[HSE06@PBE] AlInO3 (P63/mmc, #194), (10-10) face, 5.7 Å thin film: theoretical Eg^dir = 3.157 eV
[HSEsol] Sb2SeTe2 (R-3m), sheet, 3 layers (remark: doubtful): E_vac − E_VBM = 4.9 eV
[PBEsol] MgCdSSe (Pmm2, #25), N on the Se site (site 1 of 3), site fraction 1/6: lattice constant a = 4.137 Å, lattice parameter b = 4.136 Å, c-axis lattice parameter = 16.84 Å, mean distance between the dopant and its 4 nearest neighbours = 2.004 Å, change in average atomic volume = -5.490 %
[rev-vdW-DF2] Fe2NiSe3 (P21/m, #11) (remark: doubtful): magnetic moment per atom = 0.1 μB per atom
[PBEsol] beta-Bi2Ti4O11, P on the O site (site 2 of 6), x_P = 4.55% (remark: doubtful): net spin magnetic moment per cell = 1 Bohr magnetons, highest spin moment of any atom = 0.285 Bohr magnetons
[r2SCAN] SnGe (P3m1, #156): DOS near EF (about ±0.4 eV) = 0.118 states/eV per atom
[BLYP] CdBi2O6 (Pmn21) (remark: doubtful: the gap is so narrow that the bands may be crossed or inverted): theoretical band gap = 0.1 eV
[PBE] SiP, C substituting for P (site 2 of 3) in a sheet, 1 in 18: substitutional energy = 1.7 eV
[SCAN] double perovskite Ba2ScNbO6 (Fm-3m), La substituting for Sc, 1 in 4 (remark: doubtful: it includes the strain energy of another functional's geometry): substitutional energy = 2.3 eV
[PBE] In2GaAlO6 (R3, #146): lattice constant a = 5.265 Å, c-axis lattice parameter = 13.80 Å
[WC] Co3Ge2S2 (R-3m, #166): volume = 13 Å3/atom
[PBE] Ga5As4Sb (R3m, #160): lattice constant a = 4.134 Å, c-axis lattice parameter = 50.64 Å, ρ_calc = 5.118 g/cm3, average nearest-neighbour interatomic distance = 2.504 Å, minimum interatomic distance = 2.479 Å